Computed values

the anion-first CdS/Ga3InAs4 interface with Ga3InAs4 under +1% strain was studied in DFT (PBEsol), where its magnitude of the barrier-layer strain εb equals 0.00717 %. Within DFT (PBEsol), cation-initiated AlInAs2 on AlGa3Sb4 under +0% strain is found to have a magnitude of the barrier-layer strain εb of 4.12 %. Within DFT (PBEsol), cation-initiated AlIn3As4 on GaAs under −0.5% strain is found to have a magnitude of the barrier-layer strain εb of 5.89 %. cation-initiated MgZn2CdSe4 on Ga3InAs4 under +0.8% strain was studied in DFT (PBEsol), where its magnitude of the barrier-layer strain εb equals 0.144 %. InP on +0.5%-strained GaInAs2 (cation first, with Se–Zn pairs) was studied in DFT (PBEsol), where its magnitude of the barrier-layer strain εb equals 0.423 %. Within DFT (PBEsol), GaInPSb on InAs at −1.2% strain, cation first is found to have a magnitude of the barrier-layer strain εb of 0.454 %. AlP on −0.5%-strained SiGe3 (cation first, with Sb–Zn pairs) was studied in DFT (PBEsol), where its magnitude of the barrier-layer strain εb equals 2.13 %. cation-initiated AlGaAs2 on GaAs under +1% strain was studied in DFT (PBEsol), where its magnitude of the barrier-layer strain εb equals 0.866 %.